Relaxed structures from a DFT study of interstitial Zn at the As core of the perfect 60° dislocation in GaAs (F-43m)

They can include metastable forms and reference structures, such as a clean host or a free molecule. Learned potentials proposed many of the starting structures, and made any amorphous part.

The defect in the dipole's cell (As288Ga288Zn, charge +1), relaxed in r2SCAN:
577
Lattice="18.9511 -19.7375 -0.8986 22.6495 19.7375 0.508 0 0 16.0337" pbc="T T T"
As 24.842 -0.438 -0.218
As 23.03 -3.715 0.025
Ga 18.357 -2.879 0.017
Ga 25.336 -2.876 0.025
Ga 23.193 -6.179 0.148
As 16.115 -3.752 0.106
As 11.158 -0.753 0.081
As 20.625 -16.865 0.193
Ga 23.004 -16.034 0.183
As 23.189 -13.567 0.226
Ga 25.559 -12.778 0.248
As 25.612 -10.285 0.232
Ga 20.936 -9.458 0.222
As 20.884 -6.996 0.169
As 27.962 -6.929 0.214
Ga 16.276 -6.196 0.229
As 30.34 -3.444 0.193
Ga 16.117 -16.038 0.255
As 16.277 -13.583 0.318
Ga 18.582 -12.745 0.256
As 18.629 -10.288 0.264
Ga 27.96 -9.451 0.278
Ga 30.302 -6.002 0.277
Ga 14.073 -9.48 0.382
As 14.016 -7.054 0.389
Ga 11.639 -3.156 0.39
As 11.786 -10.283 0.505
Ga 32.87 -2.745 0.491
Ga 9.46 -6.398 0.604
As 40.396 -0.44 0.65
As 7.144 -7.064 0.705
As 9.428 -4.012 0.709
As 33.496 -0.322 0.736
Ga 35.901 0.444 0.685
Ga 5.102 -2.867 0.83
As 36.456 2.867 0.829
As 5.421 -0.42 0.936
Ga 7.722 0.425 0.925
Ga 1.159 0.442 1.028
Ga 32.143 3.972 1.003
Ga 34.447 7.048 0.953
As 8.751 2.684 1.103
As 29.907 3.113 1.142
As 32.135 6.36 1.055
Ga 29.81 10.268 1.149
Ga 27.565 7.072 1.233
As 27.517 9.49 1.247
Zn 11.379 3.436 1.334
As 11.309 5.967 1.277
Ga 13.621 6.909 1.343
As 13.658 9.435 1.282
Ga 22.967 10.275 1.342
Ga 25.306 13.58 1.319
Ga 25.46 3.74 1.413
As 18.415 6.152 1.416
As 25.319 6.184 1.35
Ga 20.717 6.98 1.405
As 20.666 9.441 1.373
Ga 15.997 10.265 1.351
As 23.007 12.732 1.366
As 16.058 12.755 1.353
Ga 18.413 13.553 1.389
As 18.605 16.019 1.448
As 25.448 16.031 1.388
As 16.283 2.842 1.489
As 23.227 2.856 1.512
Ga 18.58 3.688 1.508
Ga 20.974 16.86 1.451
As 14.48 -0.512 1.679
Ga 16.726 0.402 1.702
Ga 23.647 0.419 1.743
As 21.394 -0.443 1.767
As 28.284 -0.362 1.776
As 19.535 -3.717 2.041
Ga 21.815 -2.885 2
As 26.614 -3.663 2.073
Ga 14.957 -2.919 2.089
Ga 28.957 -2.777 2.126
Ga 30.273 0.906 2.064
As 17.19 -16.886 2.248
Ga 19.526 -16.026 2.208
Ga 22.043 -12.741 2.231
As 22.099 -10.274 2.227
Ga 24.431 -9.462 2.225
As 17.431 -7.014 2.23
As 24.397 -6.984 2.168
Ga 19.712 -6.173 2.164
Ga 26.724 -6.144 2.193
As 19.71 -13.567 2.254
Ga 15.185 -12.73 2.336
As 29.117 -10.322 2.306
Ga 17.492 -9.462 2.272
As 31.475 -6.895 2.312
As 15.206 -10.295 2.368
Ga 12.87 -6.262 2.409
As 12.764 -3.837 2.409
Ga 10.661 -0.48 2.404
Ga 10.64 -9.512 2.531
Ga 33.849 -6.128 2.453
As 34.007 -3.641 2.502
As 10.61 -7.109 2.59
Ga 36.437 -2.865 2.561
Ga 6.028 -6.25 2.729
Ga 8.345 -3.166 2.736
As 36.953 -0.433 2.679
Ga 39.329 0.419 2.665
As 6.058 -3.832 2.816
Ga 32.57 0.731 2.784
As 8.376 -0.747 2.896
Ga 35.462 3.792 2.852
As 35.542 6.215 2.936
As 2.224 -0.418 3.032
As 33.173 3.086 2.976
Ga 4.596 0.439 3.066
As 5.171 2.858 3.093
Ga 7.624 3.595 3.088
Ga 31.001 7.121 3.081
As 30.967 9.523 3.135
Ga 28.769 3.91 3.162
As 7.764 6.094 3.153
As 28.723 6.316 3.222
Ga 10.15 6.886 3.225
As 24.103 9.446 3.341
Ga 12.487 10.309 3.263
Ga 26.381 10.288 3.267
As 26.387 12.717 3.31
As 12.765 2.678 3.356
As 26.61 2.913 3.425
As 14.895 6.127 3.363
As 21.89 6.157 3.415
Ga 17.215 6.97 3.405
Ga 24.166 7 3.359
As 17.183 9.446 3.363
Ga 19.508 10.264 3.377
As 19.564 12.73 3.392
Ga 21.889 13.562 3.383
As 22.076 16.021 3.447
Ga 24.405 16.886 3.423
As 19.793 2.858 3.538
Ga 15.033 3.644 3.467
Ga 22.062 3.703 3.502
Ga 13.505 0.317 3.749
Ga 20.208 0.414 3.732
Ga 27.059 0.496 3.728
As 17.952 -0.437 3.759
As 24.841 -0.435 3.791
As 23.03 -3.712 4.034
Ga 18.362 -2.875 4.026
Ga 25.336 -2.874 4.033
As 16.12 -3.749 4.109
As 20.627 -16.864 4.208
Ga 23.007 -16.03 4.202
As 23.189 -13.564 4.236
Ga 25.56 -12.781 4.247
As 25.611 -10.286 4.24
Ga 20.936 -9.457 4.228
As 20.884 -6.994 4.176
As 27.96 -6.926 4.224
Ga 16.281 -6.193 4.232
Ga 23.193 -6.177 4.156
As 30.338 -3.442 4.201
Ga 16.116 -16.036 4.264
As 16.277 -13.581 4.327
Ga 18.582 -12.742 4.265
As 18.629 -10.285 4.272
Ga 27.956 -9.446 4.287
Ga 30.301 -6.001 4.285
Ga 14.075 -9.478 4.384
As 14.021 -7.054 4.39
Ga 11.694 -2.956 4.444
As 11.788 -10.28 4.51
Ga 32.869 -2.744 4.499
Ga 9.479 -6.302 4.61
As 11.46 -0.54 4.6
As 7.17 -7.024 4.711
As 9.484 -3.899 4.704
As 40.399 -0.438 4.662
As 33.494 -0.321 4.744
Ga 35.899 0.444 4.693
As 36.456 2.868 4.838
Ga 5.15 -2.848 4.862
Ga 1.163 0.44 5.044
Ga 32.142 3.973 5.01
Ga 34.447 7.05 4.96
As 5.705 -0.435 5.059
Ga 8.182 0.364 5.056
As 8.853 2.76 5.102
As 29.906 3.115 5.149
As 32.135 6.362 5.062
Ga 27.573 7.086 5.244
Ga 29.825 10.301 5.16
Ga 11.443 3.447 5.279
As 11.329 5.996 5.263
Ga 13.663 6.916 5.342
As 13.66 9.439 5.289
As 27.531 9.507 5.255
Ga 25.321 13.589 5.335
Ga 25.464 3.747 5.424
As 18.425 6.165 5.424
As 25.325 6.192 5.36
Ga 20.727 6.99 5.415
As 20.673 9.45 5.383
Ga 16.002 10.267 5.359
Ga 22.975 10.283 5.353
As 23.02 12.74 5.379
As 16.059 12.756 5.362
Ga 18.416 13.554 5.399
As 25.486 16.042 5.41
As 16.323 2.845 5.509
As 23.231 2.861 5.523
Ga 18.607 3.705 5.525
As 18.607 16.019 5.459
Ga 20.977 16.861 5.463
As 14.711 -0.513 5.764
As 21.396 -0.438 5.787
As 28.282 -0.362 5.784
Ga 16.891 0.428 5.792
Ga 23.65 0.422 5.756
As 19.54 -3.716 6.05
Ga 21.818 -2.881 6.011
As 26.613 -3.662 6.082
Ga 14.995 -2.935 6.123
Ga 28.956 -2.776 6.134
Ga 30.27 0.908 6.069
Ga 19.524 -16.022 6.217
Ga 22.043 -12.737 6.239
As 22.098 -10.271 6.236
Ga 24.431 -9.463 6.233
As 17.431 -7.009 6.239
As 24.397 -6.984 6.176
Ga 19.713 -6.172 6.173
Ga 26.723 -6.143 6.203
As 17.189 -16.884 6.257
As 19.71 -13.564 6.263
Ga 15.183 -12.725 6.342
As 29.122 -10.331 6.308
Ga 17.491 -9.458 6.28
As 31.475 -6.897 6.32
As 15.204 -10.29 6.375
Ga 12.887 -6.262 6.414
As 12.79 -3.849 6.408
Ga 10.64 -9.497 6.53
Ga 33.849 -6.129 6.461
As 34.005 -3.642 6.51
As 10.615 -7.093 6.582
Ga 36.436 -2.865 6.568
Ga 6.073 -6.202 6.742
As 36.951 -0.432 6.687
Ga 39.329 0.421 6.673
As 6.156 -3.771 6.835
Ga 8.456 -3.08 6.775
Ga 32.566 0.732 6.789
Ga 35.46 3.795 6.859
As 35.541 6.218 6.942
As 2.249 -0.416 7.035
As 33.172 3.087 6.983
As 9.068 -0.723 7.074
Ga 4.629 0.432 7.052
As 5.203 2.856 7.093
Ga 7.665 3.606 7.112
Ga 31.003 7.125 7.088
As 30.97 9.527 7.142
Ga 28.771 3.911 7.171
As 7.766 6.099 7.16
As 28.725 6.319 7.231
Ga 10.15 6.874 7.245
As 24.118 9.461 7.349
Ga 12.489 10.308 7.272
Ga 26.398 10.311 7.275
As 26.425 12.746 7.321
As 12.708 2.709 7.356
As 26.612 2.914 7.434
As 14.893 6.12 7.374
As 21.897 6.166 7.425
Ga 17.217 6.966 7.414
Ga 24.173 7.012 7.368
As 17.182 9.443 7.373
Ga 19.508 10.263 7.387
As 19.565 12.729 7.401
Ga 21.892 13.564 7.393
Ga 24.415 16.889 7.43
Ga 13.218 0.257 7.512
Ga 15.03 3.636 7.457
Ga 22.072 3.711 7.516
As 22.083 16.022 7.456
As 19.806 2.861 7.555
Ga 27.061 0.498 7.738
As 18.012 -0.441 7.831
As 24.843 -0.434 7.804
Ga 20.253 0.422 7.782
As 23.032 -3.712 8.044
Ga 18.38 -2.884 8.046
Ga 25.338 -2.872 8.044
As 16.138 -3.76 8.141
As 20.637 -16.861 8.209
Ga 23.024 -16.029 8.199
As 23.192 -13.562 8.242
As 25.612 -10.286 8.247
Ga 20.934 -9.453 8.236
As 20.884 -6.992 8.185
As 27.961 -6.933 8.23
Ga 23.194 -6.177 8.165
As 30.336 -3.445 8.208
Ga 16.111 -16.032 8.268
As 16.275 -13.578 8.332
Ga 25.561 -12.779 8.261
Ga 18.58 -12.737 8.271
As 18.628 -10.281 8.28
Ga 27.96 -9.455 8.294
Ga 16.288 -6.199 8.252
Ga 30.3 -6.004 8.293
Ga 14.076 -9.479 8.395
As 14.025 -7.057 8.403
Ga 11.659 -3.021 8.419
As 11.165 -0.646 8.38
As 11.786 -10.275 8.512
Ga 32.865 -2.745 8.506
Ga 9.476 -6.36 8.622
As 7.163 -7.043 8.723
As 9.475 -3.977 8.735
As 40.405 -0.436 8.665
As 33.485 -0.321 8.749
Ga 35.888 0.446 8.695
As 36.451 2.868 8.843
Ga 5.167 -2.853 8.867
Ga 1.175 0.443 9.04
Ga 32.143 3.973 9.018
Ga 34.446 7.054 8.965
As 5.713 -0.439 9.052
Ga 8.147 0.346 9.059
As 8.832 2.749 9.14
As 32.135 6.362 9.069
As 29.908 3.114 9.158
Ga 29.818 10.287 9.169
Ga 11.379 3.448 9.303
As 11.323 5.995 9.281
Ga 27.57 7.081 9.252
As 13.659 9.435 9.299
As 27.526 9.501 9.264
Ga 25.328 13.591 9.341
Ga 25.466 3.746 9.434
As 18.416 6.151 9.433
As 25.324 6.191 9.369
Ga 13.661 6.913 9.354
Ga 20.72 6.983 9.423
As 20.672 9.444 9.391
Ga 16.001 10.265 9.368
Ga 22.975 10.282 9.36
As 23.025 12.739 9.385
As 16.058 12.754 9.37
Ga 18.415 13.553 9.407
As 25.498 16.043 9.415
As 16.281 2.834 9.509
As 23.236 2.86 9.535
Ga 18.582 3.687 9.527
As 18.607 16.019 9.465
Ga 20.977 16.863 9.467
As 14.475 -0.539 9.644
Ga 16.709 0.393 9.737
As 21.418 -0.442 9.819
As 28.285 -0.362 9.793
Ga 23.666 0.423 9.779
Ga 21.826 -2.887 10.026
As 19.547 -3.721 10.07
As 26.615 -3.664 10.09
Ga 14.949 -2.929 10.114
Ga 28.958 -2.777 10.144
Ga 30.272 0.907 10.082
Ga 19.519 -16.017 10.212
Ga 22.04 -12.732 10.243
As 22.097 -10.267 10.241
Ga 24.431 -9.461 10.242
As 24.397 -6.984 10.184
Ga 19.716 -6.176 10.187
Ga 26.725 -6.146 10.21
As 17.184 -16.883 10.258
As 19.708 -13.56 10.266
As 29.121 -10.334 10.32
Ga 17.492 -9.462 10.293
As 17.434 -7.015 10.256
As 31.473 -6.899 10.328
Ga 15.184 -12.73 10.352
As 15.206 -10.296 10.383
Ga 12.875 -6.268 10.42
As 12.759 -3.855 10.407
Ga 10.642 -9.518 10.543
Ga 33.846 -6.13 10.469
As 34.001 -3.643 10.516
As 10.615 -7.119 10.6
Ga 36.43 -2.866 10.572
As 36.938 -0.432 10.686
Ga 39.307 0.425 10.662
Ga 6.07 -6.206 10.751
As 6.152 -3.775 10.848
Ga 8.455 -3.09 10.783
Ga 32.569 0.732 10.802
Ga 35.461 3.795 10.866
As 35.541 6.217 10.948
As 2.25 -0.415 11.033
Ga 4.635 0.437 11.046
As 33.173 3.087 10.991
As 9.046 -0.726 11.099
As 5.197 2.862 11.102
Ga 7.655 3.614 11.144
Ga 31.002 7.118 11.097
Ga 28.772 3.908 11.18
As 7.763 6.104 11.176
As 28.724 6.314 11.239
As 30.968 9.519 11.15
Ga 10.148 6.871 11.27
Ga 12.488 10.305 11.283
Ga 26.394 10.306 11.284
As 26.422 12.742 11.329
As 12.684 2.705 11.353
As 26.613 2.912 11.444
As 14.885 6.116 11.387
As 21.89 6.158 11.433
Ga 17.212 6.96 11.424
Ga 24.167 7.007 11.376
As 17.179 9.438 11.381
As 24.114 9.456 11.357
Ga 19.506 10.26 11.394
As 19.564 12.727 11.407
Ga 21.891 13.562 11.397
Ga 24.415 16.89 11.429
Ga 13.16 0.249 11.517
Ga 15.008 3.632 11.466
Ga 22.06 3.703 11.519
As 22.082 16.021 11.458
As 19.788 2.855 11.556
As 17.921 -0.449 11.782
As 24.853 -0.437 11.819
Ga 20.183 0.41 11.763
Ga 27.069 0.496 11.751
Ga 18.353 -2.883 12.045
As 16.109 -3.751 12.135
As 23.036 -3.716 12.057
Ga 25.342 -2.877 12.054
As 20.617 -16.861 12.206
Ga 22.996 -16.015 12.195
As 23.186 -13.553 12.245
Ga 20.936 -9.458 12.248
As 20.886 -6.997 12.198
As 27.962 -6.93 12.238
Ga 23.196 -6.18 12.176
As 30.339 -3.444 12.217
Ga 16.115 -16.036 12.278
As 16.276 -13.581 12.344
Ga 25.558 -12.773 12.276
Ga 18.581 -12.743 12.282
As 18.629 -10.287 12.291
As 25.611 -10.282 12.256
Ga 27.959 -9.451 12.305
Ga 16.277 -6.194 12.256
Ga 30.302 -6.003 12.302
Ga 14.076 -9.488 12.402
As 14.02 -7.067 12.403
Ga 11.641 -3.023 12.422
As 11.129 -0.653 12.423
As 11.788 -10.288 12.524
Ga 32.868 -2.744 12.516
Ga 9.469 -6.375 12.63
As 7.156 -7.053 12.732
As 9.465 -3.991 12.744
As 40.367 -0.437 12.653
Ga 35.898 0.446 12.709
As 33.493 -0.321 12.761
Ga 5.143 -2.857 12.87
As 36.454 2.87 12.852
Ga 1.115 0.45 13.006
Ga 32.144 3.969 13.027
Ga 34.447 7.044 12.975
As 5.669 -0.441 13.062
Ga 8.105 0.35 13.059
As 32.135 6.357 13.078
As 8.817 2.743 13.163
As 29.909 3.109 13.167
Ga 29.814 10.277 13.176
Ga 11.389 3.426 13.332
As 11.318 5.983 13.303
Ga 27.567 7.075 13.26
As 13.656 9.432 13.309
As 27.522 9.495 13.272
Ga 25.319 13.584 13.346
Ga 25.46 3.741 13.44
As 18.41 6.147 13.443
As 25.32 6.186 13.376
Ga 13.653 6.908 13.37
Ga 20.715 6.978 13.431
As 20.667 9.44 13.398
Ga 15.997 10.261 13.377
Ga 22.969 10.278 13.368
As 23.017 12.735 13.392
As 16.055 12.751 13.377
Ga 18.41 13.551 13.412
As 25.48 16.037 13.42
As 16.276 2.832 13.513
As 23.227 2.857 13.539
Ga 18.574 3.682 13.532
As 18.598 16.016 13.469
Ga 20.965 16.859 13.465
As 14.446 -0.541 13.662
Ga 16.691 0.386 13.733
As 21.387 -0.444 13.8
As 28.289 -0.364 13.804
Ga 23.642 0.419 13.773
Ga 21.813 -2.887 14.027
As 19.534 -3.72 14.068
As 26.617 -3.665 14.1
Ga 14.949 -2.927 14.128
Ga 30.276 0.905 14.094
Ga 19.524 -16.026 14.227
As 24.399 -6.986 14.194
Ga 19.711 -6.175 14.192
Ga 26.726 -6.146 14.22
Ga 28.96 -2.779 14.153
As 17.189 -16.886 14.27
As 19.71 -13.568 14.278
Ga 22.042 -12.74 14.258
As 22.099 -10.274 14.253
As 29.119 -10.331 14.326
Ga 17.49 -9.461 14.3
Ga 24.432 -9.463 14.253
As 17.428 -7.013 14.259
As 31.475 -6.897 14.336
Ga 15.184 -12.729 14.363
As 15.203 -10.293 14.396
Ga 12.875 -6.296 14.424
As 12.764 -3.883 14.391
Ga 33.848 -6.129 14.477
As 34.006 -3.642 14.526
Ga 10.639 -9.529 14.552
As 10.609 -7.131 14.607
Ga 36.436 -2.866 14.583
As 36.952 -0.433 14.701
Ga 39.328 0.42 14.685
Ga 6.057 -6.222 14.757
Ga 8.419 -3.123 14.775
Ga 32.573 0.732 14.811
As 6.12 -3.791 14.851
Ga 35.463 3.793 14.878
As 2.142 -0.415 15.005
Ga 4.465 0.469 14.965
As 33.175 3.087 15.002
As 35.542 6.216 14.961
As 8.877 -0.731 15.135
As 5.154 2.864 15.089
Ga 31 7.112 15.104
Ga 7.618 3.61 15.159
Ga 28.769 3.904 15.187
As 7.76 6.103 15.182
As 28.721 6.31 15.246
As 30.964 9.512 15.158
Ga 10.153 6.872 15.301
Ga 12.486 10.307 15.293
Ga 26.388 10.3 15.291
As 26.41 12.735 15.336
As 12.68 2.744 15.411
As 26.609 2.909 15.45
As 14.88 6.119 15.402
As 21.889 6.157 15.44
Ga 17.206 6.96 15.434
Ga 24.166 7.003 15.383
As 17.177 9.437 15.39
As 24.109 9.452 15.365
Ga 19.502 10.257 15.402
As 19.557 12.723 15.414
Ga 21.881 13.557 15.403
Ga 24.383 16.881 15.427
Ga 15.002 3.635 15.467
Ga 22.058 3.701 15.526
As 22.059 16.016 15.462
Ga 13.303 0.381 15.59
As 19.786 2.855 15.562
As 17.927 -0.446 15.777
Ga 20.186 0.412 15.761
Ga 27.06 0.494 15.753
